First-principles data

With HSE06, we obtain for Ba7Ga32O56Pb (space group C2) a theoretical band-gap energy (incl. SOC) of 4.25 eV. With the study of adsorption in HSE06 (starting from r²SCAN's structures), we obtain for the BeCa2P2 (130) surface (space group Cmc21) a HSE06 adsorption energy of O of -0.52 eV, a HSE06 adsorption energy of S of -0.98 eV and a HSE06 adsorption energy difference ΔE_O* − ΔE_S* of 0.46 eV. Calculations on Ag5Pd4 (space group I4/mmm) with r²SCAN yield a density of states at the Fermi level of 0.31 per eV per atom. With r²SCAN, we obtain for B2C18F12O4 (space group P21/c) an equilibrium crystal shape (ECS) elongation of 1.54, a flatness of the crystal's equilibrium form of 1.05, a proportion of the equilibrium particle surface occupied by the dominant facet type of 46 % and a nanoparticle formation energy (size 5 nm) of -1.083 eV/atom. With r²SCAN, we obtain for the Ni2PZn (001) surface (space group Pnma) (spin-paired calculation) a workfunction of 4.73 eV. Calculations on GeLaZn3 (space group Cmcm) with PBEsol yield a V/N of 18.6 Å³/atom. Calculations on Hf2ZrFe9 (space group R-3m) with r²SCAN yield a net magnetic moment μ of 1.50 Bohr magnetons per atom. Calculations on the Pt3Sc2Sr (102) surface (space group Pnma) with r²SCAN (remark: on (102), S next to Sr, H to Pt) yield a DFT-r2SCAN energy of side-by-side H2S dissociation products of -2.50 eV. With r²SCAN, we obtain for the (01-12) surface of PbMo6S8 (space group R-3) an E_surf of 0.51 J/m². With RPBE, we obtain for the LuPPt (10-11) surface (space group P-6m2) an O adsorption energy (RPBE) of -0.79 eV, a C adsorption energy (RPBE) of 2.84 eV and a ΔE_C* − ΔE_O* (RPBE) of 3.625 eV. With r²SCAN, we obtain for LaPt6Ga4 (space group P-6m2) a modulus of rigidity of 45 GPa and a Young's modulus E of 125 GPa. Calculations on Ga2HgO4 (space group Fd-3m) with r²SCAN yield a ΔH_f of -1.55 eV/atom. Calculations on C4Hf5N (space group Immm) with r²SCAN yield a V/N of 12.3 Å³/atom. With r²SCAN+rVV10, we obtain for Li2CN2 (space group I4/mmm) a position of the hole polaron level relative to the valence band edge of 1.05 eV and a self-trapping energy E_ST of a hole of 0.22 eV. With r²SCAN, we obtain for GaAl3 (space group Pm-3m) a theoretical density of 3.89 g/cm³, an energy relative to the most stable decomposition products of 58 meV per atom, a cohesive energy of 3.35 eV/atom and a density of states at the Fermi level of 0.42 per eV per atom. Calculations on MgPtSi (space group Pnma) (compare: mixture) with RPBE against the same mixture relaxed again yield a RPBE energy relative to the mixture of competing phases of 7 meV per atom.